rhombohedral Al2PAs(11-20) surface in R3m (11.8 Å thick film) was studied in HSE06 hybrid DFT, where its ionization potential equals 6.0 eV. Within r2SCAN meta-GGA, trigonal InYAl2N4(11-20) surface in P3m1 (8.5 Å thick film) is found to have an ionization potential of 4.5 eV. orthorhombic SiGe(100) surface in Pmma (hydrogen-terminated film, 7.9 Å thick) was studied in DFT (PBE), where its ionization potential equals 4.6 eV. Within PW91, a 2D slab of rhombohedral MnBi2Se2Te2 in R-3m (1 layer thick) is found to have an ionization potential of 5.1 eV. Within DFT-LDA, a 2D slab of InTe is found to have an ionization potential of 5.6 eV. A (001)-oriented surface of periclase (MgO) (12.8 Å thick film) was studied in PBE+D4, where its ionization potential equals 5.2 eV. Experimentally, MgO (Fm-3m) has an ionisation energy of 9.1 eV (UPS). Within WC, the (11-20) surface of ScAlN2 in P3m1 (8.3 Å film) is found to have an ionization potential of 4.1 eV. Within DFT-LDA, a sheet of In6Te3Se2S in Cm (2 layers) (remark: doubtful) is found to have an ionization potential of 5.3 eV. monoclinic YNbO4(100) surface in P21 (10.4 Å thick film) was studied in DFT (PBEsol), where its ionization potential equals 6.9 eV. wurtzite AlP(10-10) surface in P63mc (13.4 Å thick film) was studied in HSE06 hybrid DFT, where its ionization potential equals 6.2 eV. tetragonal Sr2MgWO6(100) surface in I4/m (5.5 Å thick film) was studied in DFT-LDA, where its ionization potential equals 5.2 eV. 2H-SiC(11-20) surface (hydrogen-terminated film, 10.8 Å thick) was studied in PBE+D3(BJ), where its ionization potential equals 5.0 eV. trigonal InGaSb2(11-20) surface in P3m1 (11.1 Å thick film) was studied in DFT (PBEsol), where its ionization potential equals 4.7 eV. A 2D slab of 4H-SnS2 (5 ML) was studied in r²SCAN+rVV10 (remark: doubtful), where its ionization potential equals 6.9 eV. In the lab, SnS2 (P-3m1) shows an ionisation energy of 6.44 eV (single crystal, 300 K, slight surface contamination, possible band bending, XPS). Within HSE06@PBE, the (010) surface of HfZrO4 in P21/c (4.8 Å film) is found to have an ionization potential of 8.8 eV. Within HSE06 hybrid DFT, a 2D slab of rhombohedral GeSb2STe3 in R3m (2 ML) (remark: doubtful) is found to have an ionization potential of 5.0 eV.